- wurtzite AlN with Yb on 8.33% of the cation sites, stress-free, one quasi-random Al44Yb4N48 cell, uniform polarization reversal through the layered hexagonal structure: r²SCAN+rVV10 (remark: 4f levels left out) transition-state cell volume normalized per cation site 20.54 Å³, c/a ratio at the transition state 1.288, theoretical energy gap (at the transition state) 3.45 eV
- polar Pca2₁ phase of Hf0.5Zr0.5O2 with 6.25 cat.% Al and compensating vacancies on 1.56% of O sites, (001) film, -2% biaxial strain, Hf15Zr15Al2O63 SQS cell, homogeneous polarization switching with polar and spacer layers interchanged: r²SCAN+rVV10 transition-state cell volume normalized per cation site 32.30 Å³, theoretical energy gap (at the transition state) 4.03 eV
- polar Pca2₁ phase of HfO2 with 12.5 cat.% Nd and compensating vacancies on 3.12% of O sites, zero stress, single Hf28Nd4O62 SQS, lowest-energy unconstrained switching path found, 32 f.u. reversed: r²SCAN+rVV10 (remark: the polar phase is strongly distorted; 4f levels left out) transition-state cell volume normalized per cation site 34.31 Å³, theoretical energy gap (at the transition state) 4.20 eV
- wurtzite AlN with Gd on 8.33% of the cation sites, (0001) film at +1% biaxial strain, one quasi-random Al44Gd4N48 cell, uniform polarization reversal through the layered hexagonal structure: r²SCAN+rVV10 (remark: 4f levels left out) transition-state cell volume normalized per cation site 19.95 Å³, c/a ratio at the transition state 1.406, theoretical energy gap (at the transition state) 2.87 eV
- polar orthorhombic ZrO2 containing Ge on 12.5% of the cation sites in a planar arrangement, adjacent cation planes normal to the a axis being filled in turn, stress: 0, cell: Zr28Ge4O64, polarization reversal path: lowest found without constraints, formula units switched: 32: r²SCAN+rVV10 transition-state cell volume normalized per cation site 33.42 Å³, theoretical energy gap (at the transition state) 4.18 eV
- polar Pca2₁ phase of ZrO2 with 6.25 cat.% Mg and compensating vacancies on 3.12% of O sites, mechanically free, single SQS configuration Zr30Mg2O62, uniform polarization flip, spacer layers turn polar and polar layers turn into spacers: r²SCAN+rVV10 transition-state cell volume normalized per cation site 33.87 Å³, theoretical energy gap (at the transition state) 4.12 eV
- (Mg, Zr)-codoped w-AlN with Mg on 12.5% and Zr on 12.5% of cation sites, zero external stress, single Al36Mg6Zr6N48 SQS cell, concerted ferroelectric switching via layered hexagonal geometry: r²SCAN+rVV10 transition-state cell volume normalized per cation site 21.29 Å³, c/a ratio at the transition state 1.294, theoretical energy gap (at the transition state) 1.82 eV
- polar Pca2₁ phase of HfO2 with 9.38 cat.% Co and compensating vacancies on 4.69% of O sites, zero stress, single Hf29Co3O61 SQS, lowest-energy unconstrained switching path found, 32 f.u. reversed: r²SCAN+rVV10 transition-state cell volume normalized per cation site 32.87 Å³, theoretical energy gap (at the transition state) 1.12 eV
- w-GaN with 18.8% Ge and 6.25% compensating vacancies on the cation sublattice, zero external stress, single Ga36Ge9N48 SQS cell, concerted ferroelectric switching via layered hexagonal geometry: r²SCAN+rVV10 transition-state cell volume normalized per cation site 21.88 Å³, c/a ratio at the transition state 1.432, theoretical energy gap (at the transition state) 1.56 eV
- non-polar orthorhombic (Pbcn) Hf0.5Zr0.5O2 with Ce on 6.25% of the cation sites, clamped to the polar phase's (001) plane at -1% biaxial strain, in its own lowest orientation, one quasi-random Hf15Zr15Ce2O64 cell: r²SCAN+rVV10 volume/cation 36.96 Å³, in-plane film stress, averaged over the two in-plane directions (tensile > 0) 0.8 GPa
- O-deficient t-Hf0.5Zr0.5O2 (P42/nmc) with 4.69% of O sites vacant and uncompensated, 0 GPa, Hf16Zr16O61 quasirandom supercell, single configuration: r²SCAN+rVV10 volume/cation 33.05 Å³
- w-Al0.75Sc0.25N with 12.5% Ti and 4.17% compensating vacancies on the cation sublattice, 0 GPa, Al28Sc12Ti6N48 quasirandom supercell, single configuration: r²SCAN+rVV10 volume/cation 22.51 Å³, unit-cell c/a ratio 1.448, u_avg (wurtzite internal parameter) 0.4192
- polar Pca2₁ phase of ZrO2 with 3.12 cat.% Ca and compensating vacancies on 1.56% of O sites, biaxially strained (0%) (111) film, single Zr31CaO63 SQS, coherent polarization reversal through the tetragonal structure: r²SCAN+rVV10 transition-state cell volume normalized per cation site 34.01 Å³, theoretical energy gap (at the transition state) 4.23 eV
- Sb-substituted wurtzite GaN (4.17% cation-site substitution), zero stress, single Ga46Sb2N48 SQS, lowest-energy unconstrained switching path found, 48 f.u. reversed: r²SCAN+rVV10 (remark: the saddle is unconfirmed) transition-state cell volume normalized per cation site 23.69 Å³, c/a ratio at the transition state 1.667, theoretical energy gap (at the transition state) 1.25 eV
- V/N co-substituted tetragonal HfO2 of space group P42/nmc, with V on 12.5% of cation sites and N on 6.25% of anion sites, 0 GPa, Hf28V4O60N4 quasirandom supercell, single configuration: r²SCAN+rVV10 (remark: the tetragonal cell is distorted, and is tetragonal only on average) volume/cation 33.04 Å³
- polar Pca2₁ phase of HfO2 with 3.12 cat.% Ba and compensating vacancies on 1.56% of O sites, (111) film, +2% biaxial strain, Hf31BaO63 SQS cell, homogeneous polarization switching with polar and spacer layers interchanged: r²SCAN+rVV10 transition-state cell volume normalized per cation site 35.55 Å³, theoretical energy gap (at the transition state) 4.61 eV
- polar Pca2₁ orthorhombic Hf0.5Zr0.5O2, (111) film, -2% biaxial strain, one Hf16Zr16O64 SQS: r²SCAN+rVV10 volume/cation 32.72 Å³, mean polar off-site displacement of the anion sublattice from fluorite 0.301 Å, in-plane film stress, averaged over the two in-plane directions (tensile > 0) -8.8 GPa
- polar orthorhombic (Pca21) ZrO2 with Mg on 3.12% of the cation sites and compensating vacancies on 1.56% of the O sites, (001) film at +1% biaxial strain, one quasi-random Zr31MgO63 cell: r²SCAN+rVV10 volume/cation 34.37 Å³, mean polar off-site displacement of the anion sublattice from fluorite 0.262 Å, in-plane film stress, averaged over the two in-plane directions (tensile > 0) 4.1 GPa
- (Mg, Ta)-codoped w-AlN with Mg on 25% and Ta on 12.5% of cation sites, (0001) film, +2% biaxial strain, one Al30Mg12Ta6N48 SQS: r²SCAN+rVV10 volume/cation 23.04 Å³, unit-cell c/a ratio 1.505, u_avg (wurtzite internal parameter) 0.3961, in-plane film stress, averaged over the two in-plane directions (tensile > 0) 5.9 GPa
- tetragonal (P42/nmc) HfO2 with Ce on 6.25% of the cation sites, clamped to the polar phase's (001) plane at 0% biaxial strain, in its own lowest orientation, one quasi-random Hf30Ce2O64 cell: r²SCAN+rVV10 volume/cation 33.59 Å³, in-plane film stress, averaged over the two in-plane directions (tensile > 0) 0.7 GPa
- antipolar Pbca polymorph of Hf0.5Zr0.5O2 co-substituted with gallium (6.25% of metal sites) and scandium (6.25% of metal sites) and compensated by oxygen vacancies (3.12% of oxygen sites), 0 GPa, Hf14Zr14Ga2Sc2O62 quasirandom supercell, single configuration: r²SCAN+rVV10 volume/cation 32.98 Å³
- monoclinic (P21/c) HfO2 with Y on 6.25% of the cation sites and Nb on 6.25% of the cation sites, clamped to the polar phase's (001) plane at +2% biaxial strain, in its own lowest orientation, one quasi-random Hf28Y2Nb2O64 cell: r²SCAN+rVV10 volume/cation 34.65 Å³, in-plane film stress, averaged over the two in-plane directions (tensile > 0) -0.1 GPa
- P42/nmc tetragonal Hf0.5Zr0.5O2, Ba on 3.12% of cation sites, compensating O vacancies on 1.56% of O sites, on a (001) polar-phase template at -2% epitaxial strain, in its own energetically favored orientation, one Zr16Hf15BaO63 quasirandom configuration: r²SCAN+rVV10 (remark: the tetragonal cell is distorted, and is tetragonal only on average) volume/cation 33.16 Å³, in-plane film stress, averaged over the two in-plane directions (tensile > 0) -6.1 GPa
- indium-doped GaN, hexagonal BN-like polymorph with planarity enforced, 4.17% cation-site doping, 0 GPa, Ga46In2N48 quasirandom supercell, single configuration: r²SCAN+rVV10 volume/cation 22.52 Å³, unit-cell c/a ratio 1.424
- orthorhombic antipolar ZrO2 (space group No. 61, Pbca) containing lanthanum on 6.25% and niobium on 6.25% of its cation sites, 0 GPa, Zr28La2Nb2O64 quasirandom supercell, single configuration: r²SCAN+rVV10 volume/cation 34.19 Å³
- Ce-alloyed polar Pca2₁ ZrO2 with Ce on 12.5% of cation sites, (111) film, 0% biaxial strain, one Zr28Ce4O64 SQS: r²SCAN+rVV10 volume/cation 34.90 Å³, mean polar off-site displacement of the anion sublattice from fluorite 0.263 Å, in-plane film stress, averaged over the two in-plane directions (tensile > 0) 0.3 GPa
- antipolar orthorhombic (Pbca) ZrO2 with Gd on 6.25% of the cation sites, Ga on 6.25% of the cation sites and compensating vacancies on 3.12% of the O sites, stress-free, one quasi-random Zr28Gd2Ga2O62 cell: r²SCAN+rVV10 volume/cation 33.80 Å³
- polar Pca2₁ phase of HfO2 with 6.25 cat.% Fe and compensating vacancies on 1.56% of O sites, fully relaxed, one Hf30Fe2O63 SQS, uniform switching through the tetragonal P4_2/nmc structure: r²SCAN+rVV10 (remark: the tetragonal structure is distorted) transition-state cell volume normalized per cation site 33.05 Å³, theoretical energy gap (at the transition state) 1.99 eV
- P42/nmc tetragonal Hf0.5Zr0.5O2, Mg on 6.25% of cation sites, compensating O vacancies on 3.12% of O sites, on a (001) polar-phase template at 0% epitaxial strain, in its own energetically favored orientation, one Hf15Zr15Mg2O62 quasirandom configuration: r²SCAN+rVV10 (remark: the tetragonal cell is distorted, and is tetragonal only on average) volume/cation 33.31 Å³, in-plane film stress, averaged over the two in-plane directions (tensile > 0) 1.5 GPa
- polar Pca2₁ phase of ZrO2 with 3.12 cat.% Ba and compensating vacancies on 1.56% of O sites, biaxially strained (+1%) (001) film, single Zr31BaO63 SQS, coherent polarization reversal through the tetragonal structure: r²SCAN+rVV10 (remark: the tetragonal structure is no minimum here, so the path may pass by others) transition-state cell volume normalized per cation site 34.87 Å³, theoretical energy gap (at the transition state) 4.21 eV
- Ti-alloyed polar Pca2₁ ZrO2 with Ti on 6.25% of cation sites, on a (111) polar-phase template at -2% epitaxial strain, in its own energetically favored orientation, one Zr30Ti2O64 quasirandom configuration: r²SCAN+rVV10 volume/cation 32.79 Å³, in-plane film stress, averaged over the two in-plane directions (tensile > 0) -8.1 GPa
- polar Pca2₁ phase of ZrO2 with 12.5 cat.% Sb and compensating vacancies on 3.12% of O sites, 0 GPa, Zr28Sb4O62 quasirandom supercell, single configuration: r²SCAN+rVV10 volume/cation 34.75 Å³, mean polar off-site displacement of the anion sublattice from fluorite 0.233 Å